Computed values

| Compound | Symmetry | Theory | Remark | E_form [eV atom⁻¹] |
|---|---|---|---|---|
| CsKMnCl4Br2 | I-4m2, No. 119 | PET-OMat-S (machine-learned potential) | - | -1.52 |
| Ba2AlBiO6 | Fm-3m, No. 225 | MACE-MPA-0 (machine-learned potential) | - | -2.33 |
| InB3PBi3 | Pmm2, No. 25 | LAK | doubtful: it includes the strain energy of another functional's geometry | 0.64 |
| Ba3InO | Pm-3m, No. 221 | WC | - | -1.42 |
| Li6PO5Cl | F-43m, No. 216 | r²SCAN | - | -2.42 |
| NbTiMoS6 | P3m1, No. 156 | DFT-LDA | doubtful: it includes the strain energy of another functional's geometry | -1.31 |
| Ca3SeTe2 | P-3m1, No. 164 | DFT-LDA | - | -1.86 |
| Au2AgCu2In2 | C2/m | PET-OMAD-S (machine-learned potential) | - | -0.06 |